Calculated properties

| compound | space group | case | functional | mean density of states in a window of roughly ±0.4 eV centred on EF [states/eV per atom] |
|---|---|---|---|---|
| hexagonal LaMgSn | P6_3/mmc, no. 194 | In substitutional on Mg (In_Mg), sublattice concentration 1/12 | DFT-PBEsol | 0.536 |
| monoclinic Si3W5 | C2/c, no. 15 | Zr substitutional on W (Zr_W) (15-fold site), sublattice concentration 1/20 | DFT-PBEsol | 0.520 |